At the DFT-r2SCAN level, dolomite-type CaSn(BO3)2 shows an electron density-of-states effective mass of 0.74 m_0, a hole density-of-states effective mass of 9.81 m_0, a minimum energy separation to the next conduction band for states near the CBM of 2.70 eV, a lightest principal electron mass of 0.59 m_0, a m*_e along the heaviest axis of 1.30 m_0 and a splitting between the spin-up and spin-down conduction band minima of 0.00 eV.
At the r²SCAN+rVV10 level, BeO (beryllium oxide) (Pm-3n) shows an electron density-of-states effective mass of 0.53 m_0, a hole density-of-states effective mass of 7.34 m_0, a minimum energy separation to the next conduction band for states near the CBM of 2.25 eV, a lightest principal electron mass of 0.54 m_0, a m*_e along the heaviest axis of 0.54 m_0 and a splitting between the spin-up and spin-down conduction band minima of 0.00 eV.
At the r²SCAN, without spin-orbit coupling, at 300 K level, wurtzite GaP (P63mc) shows an electron density-of-states effective mass of 1.05 m_0 and a hole density-of-states effective mass of 0.98 m_0.
At the r²SCAN+rVV10 level, perovskite CaTiO3 (Pnma) shows an electron density-of-states effective mass of 1.63 m_0, a hole density-of-states effective mass of 6.09 m_0, a minimum energy separation to the next conduction band for states near the CBM of 0.00 eV, a lightest principal electron mass of 0.74 m_0, a m*_e along the heaviest axis of 1.09 m_0 and a splitting between the spin-up and spin-down conduction band minima of 0.00 eV.
According to a calculation of effective masses (r²SCAN on HSE06+D3's structure, without spin-orbit coupling), wurtzite-stannite Cu2HgSiS4 has an electron density-of-states effective mass of 0.24 m_0, a hole density-of-states effective mass of 1.34 m_0, an avg. m_h* of 1.11 m_0, a minimum energy separation to the next conduction band for states near the CBM of 0.49 eV, a lightest principal electron mass of 0.19 m_0 and a m*_e along the heaviest axis of 0.37 m_0.
At the a calculation of effective masses (r²SCAN on HSE06's structure, without spin-orbit coupling) level, CdZn2S3 (Cc) shows an electron density-of-states effective mass of 0.18 m_0, a hole density-of-states effective mass of 2.06 m_0, an avg. m_h* of 0.87 m_0, a minimum energy separation to the next conduction band for states near the CBM of 1.36 eV, a lightest principal electron mass of 0.19 m_0 and a m*_e along the heaviest axis of 0.19 m_0.
According to DFT-r2SCAN, TbCuTe2 (terbium copper telluride) (P3m1) has an electron density-of-states effective mass of 1.50 m_0, a hole density-of-states effective mass of 0.97 m_0, a minimum energy separation to the next conduction band for states near the CBM of 1.70 eV, a lightest principal electron mass of 0.42 m_0, a m*_e along the heaviest axis of 1.02 m_0 and a splitting between the spin-up and spin-down conduction band minima of 0.00 eV.
At the DFT-r2SCAN level, Zn2SnGeN4 (Pmn21) shows an electron density-of-states effective mass of 0.14 m_0, a hole density-of-states effective mass of 1.42 m_0, a minimum energy separation to the next conduction band for states near the CBM of 2.16 eV, a lightest principal electron mass of 0.13 m_0, a m*_e along the heaviest axis of 0.16 m_0 and a splitting between the spin-up and spin-down conduction band minima of 0.00 eV.
At the DFT-r2SCAN level, Ag2GaAlO4 (silver gallium aluminum oxide) (P-3m1) shows an electron density-of-states effective mass of 0.46 m_0, a hole density-of-states effective mass of 12.41 m_0, a minimum energy separation to the next conduction band for states near the CBM of 1.72 eV, a lightest principal electron mass of 0.27 m_0, a m*_e along the heaviest axis of 0.63 m_0 and a splitting between the spin-up and spin-down conduction band minima of 0.00 eV.
At the DFT-r2SCAN level, Mg2ZnO3 (magnesium zinc oxide) (P-3m1) shows an electron density-of-states effective mass of 0.34 m_0, a hole density-of-states effective mass of 4.42 m_0, a minimum energy separation to the next conduction band for states near the CBM of 3.26 eV, a lightest principal electron mass of 0.35 m_0, a m*_e along the heaviest axis of 0.35 m_0 and a splitting between the spin-up and spin-down conduction band minima of 0.00 eV.
According to r²SCAN+rVV10, without spin-orbit coupling, at 300 K, KNd2AgS4 (potassium neodymium silver sulfide) (Cmcm) has an electron density-of-states effective mass of 1.38 m_0 and a hole density-of-states effective mass of 1.14 m_0.
At the DFT-r2SCAN level, TiGeO3 (R-3) shows an electron density-of-states effective mass of 7.80 m_0, a hole density-of-states effective mass of 0.62 m_0, a minimum energy separation to the next conduction band for states near the CBM of 0.12 eV, a lightest principal electron mass of 1.80 m_0, a m*_e along the heaviest axis of 2.26 m_0 and a splitting between the spin-up and spin-down conduction band minima of 0.00 eV.
According to r²SCAN+rVV10, stannite-type Ag2ZnSnS4 has an electron density-of-states effective mass of 0.15 m_0, a hole density-of-states effective mass of 1.78 m_0, a minimum energy separation to the next conduction band for states near the CBM of 2.09 eV, a lightest principal electron mass of 0.14 m_0, a m*_e along the heaviest axis of 0.22 m_0 and a splitting between the spin-up and spin-down conduction band minima of 0.00 eV.
According to r²SCAN+rVV10, Rb2Mo(O2)4 (P21/c) has an electron density-of-states effective mass of 11.62 m_0, a hole density-of-states effective mass of 12.45 m_0, a minimum energy separation to the next conduction band for states near the CBM of 0.00 eV, a lightest principal electron mass of 14.98 m_0, a splitting between the spin-up and spin-down conduction band minima of 0.00 eV and a vertical energy gap from the conduction band edge to the next band up of 0.03 eV.
At the a calculation of effective masses (r²SCAN on HSE06's structure, without spin-orbit coupling) level, Zn2InPN4 (Pmn21) shows an electron density-of-states effective mass of 0.27 m_0, a hole density-of-states effective mass of 1.87 m_0, an avg. m_h* of 1.19 m_0, a minimum energy separation to the next conduction band for states near the CBM of 1.78 eV, a lightest principal electron mass of 0.25 m_0 and a m*_e along the heaviest axis of 0.31 m_0.
According to r²SCAN+rVV10, without spin-orbit coupling, at 300 K, CdBeSe2 (cadmium beryllium selenide) (P-4m2) has an electron density-of-states effective mass of 0.18 m_0 and a hole density-of-states effective mass of 1.36 m_0.
At the r²SCAN+rVV10, without spin-orbit coupling, at 300 K level, chalcopyrite AgAlS2 (I-42d) shows an electron density-of-states effective mass of 0.24 m_0 and a hole density-of-states effective mass of 6.36 m_0.
According to a calculation of effective masses (r²SCAN on HSE06's structure, without spin-orbit coupling), SrB4O7 (Pmn21) has an electron density-of-states effective mass of 1.46 m_0, a hole density-of-states effective mass of 9.71 m_0, an avg. m_h* of 5.20 m_0, a minimum energy separation to the next conduction band for states near the CBM of 0.31 eV, a lightest principal electron mass of 1.26 m_0 and a m*_e along the heaviest axis of 2.40 m_0.
At the r²SCAN+rVV10, without spin-orbit coupling, at 300 K level, SrS2 (strontium sulfide) (I4/mcm) shows an electron density-of-states effective mass of 2.08 m_0 and a hole density-of-states effective mass of 0.69 m_0.
According to DFT-r2SCAN, TiS3 (P21/m) has an electron density-of-states effective mass of 1.19 m_0, a hole density-of-states effective mass of 1.56 m_0, a minimum energy separation to the next conduction band for states near the CBM of 0.34 eV, a lightest principal electron mass of 0.42 m_0, a m*_e along the heaviest axis of 2.92 m_0 and a splitting between the spin-up and spin-down conduction band minima of 0.00 eV.
According to r²SCAN+rVV10, Ca3WO6 (calcium tungsten oxide) (R-3) has an electron density-of-states effective mass of 4.12 m_0, a hole density-of-states effective mass of 14.12 m_0, a minimum energy separation to the next conduction band for states near the CBM of 0.14 eV, a lightest principal electron mass of 1.99 m_0, a m*_e along the heaviest axis of 2.27 m_0 and a splitting between the spin-up and spin-down conduction band minima of 0.00 eV.
At the DFT-r2SCAN level, Bi2AsS2 (C2/m) shows an electron density-of-states effective mass of 0.82 m_0, a hole density-of-states effective mass of 0.32 m_0, a r²SCAN mean hole effective mass m_h* of 0.31 m_0, a minimum energy separation to the next conduction band for states near the CBM of 0.07 eV, a lightest principal electron mass of 0.09 m_0 and a m*_e along the heaviest axis of 0.95 m_0.
According to r²SCAN+rVV10, gamma-In2Se3 has an electron density-of-states effective mass of 0.15 m_0, a hole density-of-states effective mass of 2.29 m_0, a minimum energy separation to the next conduction band for states near the CBM of 0.52 eV, a lightest principal electron mass of 0.15 m_0, a m*_e along the heaviest axis of 0.18 m_0 and a splitting between the spin-up and spin-down conduction band minima of 0.00 eV. In the lab, In2Se3 (phase not stated) shows an electron mass of 0.24 m_e.
According to DFT-r2SCAN, LiSrBS3 (Pnma) has an electron density-of-states effective mass of 1.15 m_0, a hole density-of-states effective mass of 3.75 m_0, a minimum energy separation to the next conduction band for states near the CBM of 0.25 eV, a lightest principal electron mass of 0.71 m_0, a m*_e along the heaviest axis of 2.08 m_0 and a splitting between the spin-up and spin-down conduction band minima of 0.00 eV.